{"formula": "bare (0001) surface of α-Al2O3", "case": "C atom (in C11H10Co2O5; bonded to 2 C and 2 Co) of the adsorbed product of the step CCTBA → CO* + C11H10Co2O5* (CCTBA dissociates at its Co-C bond), adsorption density 0.73 nm⁻²", "xc": "r²SCAN ΔSCF on r²SCAN+rVV10 geometries", "remark": "its lab check passed, but had no case like this; the product may have lower forms", "binding energy E_b of the carbon 1s level with respect to the vacuum level of the surface without adsorbates (calibrated to one measured line) [eV]": 289.65}
{"formula": "(-111)-oriented monoclinic HfO2 with a hydroxylated surface holding 2.3 terminal OH, 2.3 bridged OH and 2.3 H2O per square nanometre", "case": "C atom (in C5HF6O2; bonded to 3 F and C; one of 2 alike) of reacted hexafluoroacetylacetone (enol) (split into C5HF6O2 (on Hf) and H (on O)), adsorption density 0.76 nm⁻²", "xc": "PBEsol ΔSCF on r²SCAN+rVV10 geometries", "remark": "its lab check passed, but had no case like this; other products may be lower", "binding energy E_b of the carbon 1s level with respect to the vacuum level of the surface without adsorbates (calibrated to one measured line) [eV]": 297.14}
{"formula": "bare Cu(111)", "case": "C atom (in CH3Cd; bonded to 3 H and Cd) of reacted CdMe2 (split into CH3Cd (on Cu) and CH3 (on Cu)), coverage 1.14 per nm²", "xc": "PBEsol ΔSCF on r²SCAN+rVV10 geometries", "remark": "its lab check passed, but had no case like this; other products may be lower; the hole is probably overscreened in this small cell; a charge-transfer final state, so the main line may lie higher", "C 1s binding energy (referenced to the Fermi level, calibrated to one measured line) [eV]": 283.23}
{"formula": "Ir(111) (clean surface)", "case": "C atom (bonded to 3 H and N; one of 4 alike) of intact adsorbed Hf(NEtMe)4, adsorption density 0.63 nm⁻²", "xc": "RPBE ΔSCF on r²SCAN+rVV10 geometries", "remark": "its lab check passed, but had no case like this", "C 1s binding energy (referenced to the Fermi level, calibrated to one measured line) [eV]": 284.55}
{"formula": "β-Si3N4 (10-10) with surface densities of 4.5 nm⁻² for NH2 and 4.5 nm⁻² for NH", "case": "C atom (bonded to 3 H and Ga; C-Ga 1.99 Å) of intact adsorbed GaMe3, adsorption density 0.76 nm⁻²", "xc": "r²SCAN ΔSCF on r²SCAN+rVV10 geometries", "remark": "its lab check passed, but had no case like this", "binding energy E_b of the carbon 1s level with respect to the vacuum level of the surface without adsorbates (calibrated to one measured line) [eV]": 287.56}
{"formula": "OH-terminated m-ZrO2(-111) (4.5 bridging OH nm⁻²)", "case": "C atom (bonded to 3 H and C) of intact adsorbed BuSH, adsorption density 0.75 nm⁻²", "xc": "r²SCAN ΔSCF on r²SCAN+rVV10 geometries", "remark": "its lab check passed, but had no case like this; at best metastable, as a reacted form is lower; a bond of the surface opens", "binding energy E_b of the carbon 1s level with respect to the vacuum level of the surface without adsorbates (calibrated to one measured line) [eV]": 289.52}
{"formula": "pristine (001) facet of C54-type TiSi2", "case": "C atom (bonded to 3 H and O) of intact adsorbed SiMe3(OMe), adsorption density 0.64 nm⁻²", "xc": "r²SCAN ΔSCF on r²SCAN+rVV10 geometries", "remark": "its lab check passed, but had no case like this; the thin slab distorts; the surface is metastable, as it has a lower form; at best metastable, as a reacted form is lower; a bond of the surface opens", "C 1s binding energy (referenced to the Fermi level, calibrated to one measured line) [eV]": 287.10}
{"formula": "Ge(100)-(2×1), with one H on each dimer atom", "case": "C atom (in CH3; bonded to 3 H, and to Ge of the surface) of the adsorbed product of the step Ge-H* + AlMe2(OiPr) → Ge-Me* + AlHMe(OiPr), coverage 0.78 per nm²", "xc": "PBEsol ΔSCF on r²SCAN+rVV10 geometries", "remark": "the product may have lower forms", "binding energy E_b of the carbon 1s level with respect to the vacuum level of the surface without adsorbates (calibrated to one measured line) [eV]": 288.67}
{"formula": "α-cristobalite SiO2(101) with 4.9 single silanols per nm²", "case": "C atom (in C12H14O3Y; bonded to H, 2 C and Y; one of 6 alike) of the adsorbed product of the step O-Y(MeCp)2* + O3 → O-Y(MeCp)(MeCpO3)* (earlier: Y(MeCp)3 binds at O-H and loses MeCp as MeCpH), coverage 0.61 per nm²", "xc": "r²SCAN ΔSCF on r²SCAN+rVV10 geometries", "remark": "its lab check passed, but had no case like this; the product may have lower forms", "binding energy E_b of the carbon 1s level with respect to the vacuum level of the surface without adsorbates (calibrated to one measured line) [eV]": 289.13}
{"formula": "clean wz-ZnO(10-10) surface", "case": "C atom (in C4H13N2Si; bonded to 3 H and N; one of 4 alike) of the adsorbed product of the step SiH(NMe2)3 → SiH(NMe2)2* + NMe2*, adsorption density 0.75 nm⁻²", "xc": "PBEsol ΔSCF on r²SCAN+rVV10 geometries", "remark": "its lab check passed, but had no case like this; the product may have lower forms", "binding energy E_b of the carbon 1s level with respect to the vacuum level of the surface without adsorbates (calibrated to one measured line) [eV]": 291.69}
{"formula": "W(110) (clean surface)", "case": "C atom (in CH3N; bonded to 3 H and N) of the adsorbed product of the step NMe2* → NMe* + CH3* (earlier: NMe2 is adsorbed alone), adsorption density 0.88 nm⁻²", "xc": "RPBE ΔSCF on r²SCAN+rVV10 geometries", "remark": "its lab check passed, but had no case like this; the product may have lower forms", "C 1s binding energy (referenced to the Fermi level, calibrated to one measured line) [eV]": 285.24}
{"formula": "Ru(0001) (clean surface)", "case": "C atom (in C14H18Ru; bonded to H and 2 C, and to Ru of the surface; C-C 1.44 Å, C-surface Ru 2.26 Å; one of 2 alike) of reacted Ru(EtCp)2 (rearranged), adsorption density 0.99 nm⁻²", "xc": "RPBE ΔSCF on r²SCAN+rVV10 geometries", "remark": "its lab check passed, but had no case like this; other products may be lower", "C 1s binding energy (referenced to the Fermi level, calibrated to one measured line) [eV]": 284.14}
{"formula": "bare (110) face of GaAs", "case": "C atom (bonded to 3 H and Al; C-Al 1.95 Å) of intact adsorbed AlMe2Cl, adsorption density 0.74 nm⁻²", "xc": "r²SCAN ΔSCF on r²SCAN+rVV10 geometries", "remark": "its lab check passed, but had no case like this", "binding energy E_b of the carbon 1s level with respect to the vacuum level of the surface without adsorbates (calibrated to one measured line) [eV]": 288.20}